First-principles data

Within DFT (r2SCAN), Mo substituting for V in V6WSi (space group Pm-3) (1 in 24) is found to have a substitution energy of 0.03 eV.

Within BLYP, Ru substituting for Lu in M-type LuTaO4 (space group C2/c) (1 in 4) (remark: doubtful: it includes the strain energy of another functional's geometry) is found to have a substitution energy of 9.44 eV.

Tellurium-site sulfur (S_Te) in Ni2AgTe3 (space group P-3m1) (1 out of 18) was studied in DFT (r2SCAN), where its substitution energy equals -0.42 eV.

Within HSE06+D3(BJ), tellurium-site copper (Cu_Te) in hexagonal GaTe (1 out of 16) is found to have a substitution energy of 3.19 eV.